First-principles data

inverse spinel magnesium orthostannate (Imma, No. 74), In(Sn) center, 1/4 substitution by PBE -> net spin magnetisation per cell 1 μB, max. atomic spin moment m_s 0.210 μB
NaAlSi (P4/nmm, No. 129), Sn(Al) center, 1/8 substitution by PBE -> D(E) averaged from about 0.4 eV below to about 0.4 eV above E_F 0.169 states/eV per atom
hausmannite (manganomanganic oxide), V(Mn)⁰ center (site 2 of 2), calculated in a cell of 28 atoms by PBEsol (remark: doubtful: the moment doesn't fit the electron count, so bands are partly filled on this k-mesh) -> net spin magnetisation per cell 3.918 μB, max. atomic spin moment m_s 3.617 μB
ordered SbSn0.75Ge1.25 (P2, No. 3) by PBE -> atomic volume 25.1 Å³/atom